Task: estimate the PET-OMat-S (machine-learned potential) result for the (100) surface of Sr2Ti2Bi2OF2 (space group I4/mmm) (4.1 Å film).
Answer: γ$_{surf}$ 0.61 J/m^2

Task: estimate the r2SCAN+rVV10 result for the S$_{\mathrm{i}}^{×}$ defect in 2H-CrS$_{2}$ (space group P6$_{3}$/mmc) (simulation box of 24 atoms).
Answer: displacement d$_{max}$ of the most displaced host atom 1.344 angstrom